DFT results

formula & symmetry & case & functional & remark & ω_max(Γ) [cm⁻¹] \\
\hline
Cd5SSe4 & I-4 & - & PET-OMat-S (machine-learned potential) & without LO-TO splitting & 245 \\
rhombohedral SrLa2SnO6 & R3 & P = 4 GPa & DFT-PBEsol & without LO-TO splitting & 610 \\
tetragonal Ta3Cr2 & I4/mmm & - & DFT-PBEsol & without LO-TO splitting & 276 \\
trigonal Cr6O & P-31m & - & DFT-HSE06 & without LO-TO splitting & 595 \\